First-principles data

formula & space group & method & theoretical minimum vertical band gap [eV] \\
\hline
KNbO3 (potassium metaniobate) & R-3 & DFT (LDA) & 3.999 \\